Task: estimate the rev-vdW-DF2 result for the elementary step CH3C(CH)O* + O* → CH3C(C)O* + OH* on Ru(10-15) (remark: not checked against measurements).
Answer: surface reaction energy ΔE, each adsorbate in its own cell -0.43 eV